At the AM05 level, orthorhombic TaAl2AsO8 (Cmmm, No. 65) shows a computed band gap E_g of 1.05 eV.
At the WC level, tetragonal SnCaTe2 (P4/mmm, No. 123) shows a hole effective mass (harmonic mean over directions) of 0.052 m₀.
At the r2SCAN level, orthorhombic ordered Sc0.75Al0.25N (Cmmm, No. 65) (-1.5% (001) biaxial strain) shows a longest Sc bond length in the first coordination shell of 2.248 Å and an out-of-plane strain normal to (001) of 0.736 %.
At the HSE12s level, hexagonal Ta2P3 (P-6m2, No. 187) shows a cell volume per atom of 16.7 Å3/atom.